Computed values

Within PET-OMAD-S (machine-learned potential), Ruddlesden-Popper Sr<sub>2</sub>ZrO<sub>4</sub> is found to have a volume of 15.2 Å3/atom.
Within PBE, Sm<sub>2</sub>Mn<sub>3</sub>Si<sub>6</sub> (#38) is found to have a ΔH<sub>f</sub> of -0.38 eV per atom.
Within r2SCAN, HfZr<sub>2</sub>TiO<sub>8</sub> (#21) (+3% biaxial strain parallel to (001)) is found to have a lattice constant a of 5.742 Å, a lattice parameter b of 10.72 Å, a lattice parameter c of 5.378 Å, a calculated density of 5.384 g cm⁻³, an average distance from each atom to its closest neighbor of 2.021 Å and a smallest first-neighbour distance of titanium of 1.971 Å.
Within PBE, FeCoPtNi (#47) (+1.6% biaxial strain parallel to (001)) is found to have a density of states N(E) averaged over approximately E<sub>F</sub> ± 0.2 eV of 0.743 states/eV per atom, an average Fermi velocity of 3.278 10⁵ m/s, a degree of spin polarisation around E<sub>F</sub> of -54.44 %, a largest on-site spin moment of 2.925 Bohr magnetons, an E<sub>strain</sub> of 6.066 meV atom⁻¹ and an avg. in-plane stress (+ = tension) of 4.673 GPa.